orthorhombic Cu$_2$GeSe$_3$, (010) slab, thickness t = 5.9 Å by PET-MAD-S 1.6 (machine-learned potential) → surface energy 0.31 J m-2
Zr$_2$SnSiO$_8$ (I$\bar{4}$m2), (100) slab, thickness t = 10.2 Å by GGA-PBE → ionization potential 6.85 eV
intermetallic RuCoAl (I4mm), (100) slab, thickness t = 4.3 Å by GGA-PBEsol → magnetic moment per atom 0.50 μB per atom
TaNbC$_2$ (tantalum niobium carbide) (C2/m), (100) slab, thickness t = 15.7 Å by GGA-PBEsol → D(E) averaged from about 0.2 eV below to about 0.2 eV above E$_F$ 0.388 states/eV per atom